First-principles data

Dy2O3 (space group Ia-3), substitutional arsenic on the oxygen site by DD-RSH-CAM (remark: an unsure finite-size correction; the carriers may be the host's own; a charge may not be stable; the host's gap may be too wide; this method missed its lab check; 4f levels left out) => (7+/5+) level relative to the valence band maximum 1.24 eV, (7+/5+) level's depth below the conduction band minimum 5.49 eV
Si, complex of a substitutional bismuth atom and a substitutional carbon atom, lowest-energy configuration for each charge state by r²SCAN => (+/0) level relative to the valence band maximum 0.44 eV, pressure coefficient of ε(+1/0) − EV 6 meV/GPa, pressure coefficient of EC − ε(+1/0) -23 meV/GPa
YAG (Y3Al5O12) (space group Ia-3d), interstitial Fe by DD-RSH-CAM (remark: a lower state may be missing; less sure for a partly filled d or f shell; the host's gap may be too wide; this method missed its lab check) => (0/-) level relative to the valence band maximum 7.73 eV, (0/-) level's depth below the conduction band minimum 0.35 eV
tetragonal HfO2, substitutional cobalt on the hafnium site by DD-RSH-CAM (remark: less sure for a partly filled d or f shell; a charge may not be stable; this method missed its lab check) => (3-/4-) level relative to the valence band maximum 7.23 eV, (3-/4-) level's depth below the conduction band minimum 0.12 eV
Al7BN8 (space group Cm), gold in an interstitial position, ordered alloy by r2SCAN with HSE06 band edges (remark: a lower state may be missing; spin-orbit coupling matters here, and is left out; less sure for a partly filled d or f shell; the host's gap may be too narrow) => (+/-) level relative to the valence band maximum 3.77 eV, (+/-) level's depth below the conduction band minimum 1.32 eV
rutile SnO2, substitutional phosphorus on the oxygen site, M_tot = 0 μ_B at q = +7, M_tot = 1 μ_B at q = +6, metastable state at q = +6 by DD-r2SCAN (remark: it has rearranged away from the named sites; one charge is never the lowest (negative U); an unsure charge correction) => (7+/6+) level relative to the valence band maximum 1.97 eV, (7+/6+) level's depth below the conduction band minimum 2.02 eV
rhombohedral AlLaO3, substitutional ruthenium on the lanthanum site by HSE06 (remark: less sure for a partly filled d or f shell; r2SCAN misplaces the host's 4f levels; the host's gap may be too narrow) => (-/2-) level relative to the valence band maximum 3.79 eV, (-/2-) level's depth below the conduction band minimum 1.68 eV, (2-/3-) level relative to the valence band maximum 5.13 eV, (2-/3-) level's depth below the conduction band minimum 0.34 eV
α-Al2O3 (space group R-3c), complex of substitutional fluorine on the oxygen site and substitutional lanthanum on the aluminum site, lowest-energy configuration for each charge state by DD-r2SCAN (remark: its two charges lie on unlike sites or axes; not checked against measurements) => (+/-) level relative to the valence band maximum 8.24 eV, pressure coefficient of ε(+1/-1) − EV 8 meV/GPa, pressure coefficient of EC − ε(+1/-1) 42 meV/GPa
tausonite (TiSrO3), substitutional aluminum on the titanium site by r2SCAN with HSE06 band edges (remark: the host's gap is unsure; the carriers probably lie mostly on the host's atoms; this method missed its lab check) => (+/-) level relative to the valence band maximum 0.45 eV, (+/-) level's depth below the conduction band minimum 2.88 eV
ZrHfO4 (space group Pc), complex of substitutional tungsten on the hafnium site and substitutional yttrium on the zirconium site, ordered alloy, lowest-energy configuration for each charge state by r²SCAN (remark: not checked against measurements) => (0/-) level relative to the valence band maximum 3.02 eV, pressure coefficient of ε(0/-1) − EV 11 meV/GPa, pressure coefficient of EC − ε(0/-1) 2 meV/GPa
3R-MoS2 (space group R3m), interstitial C by G0W0 from r2SCAN + r2SCAN+rVV10 relaxation energies (remark: a lower state may be missing; not converged with the cell's size; not checked against measurements) => (-/2-) level relative to the valence band maximum 1.13 eV
AlGaSb2 (space group P-4m2), substitutional magnesium on the gallium site, ordered alloy by r2SCAN+rVV10 with HSE06 band edges + a hydrogenic model with r2SCAN's band mass (remark: spin-orbit coupling matters here, and is left out; this method missed its lab check) => (0/-) level relative to the valence band maximum 0.02 eV, (0/-) level's depth below the conduction band minimum 1.07 eV